DFT results

Q: What does HSE06+SOC give for the HgxCd1−xS (x = 0.0625)/InP interface, pseudomorphic on GaP0.375Sb0.625(110) (remark: this method failed a lab check: barrier for electrons)?
A: The E_c(InP) - E_c(Hg0.0625Cd0.9375S) is 0.285 eV.

Task: estimate the HSE06+SOC result for the InAs1−xPx (x = 0.25)/InAs interface, pseudomorphic on InAs0.5625P0.4375(110).
Answer: E_c(InAs) - E_c(InAs0.75P0.25) -0.090 eV, E_v(InAs0.75P0.25) - E_v(InAs) -0.123 eV, calculated bandgap of InAs0.75P0.25 0.567 eV and calculated bandgap of InAs 0.354 eV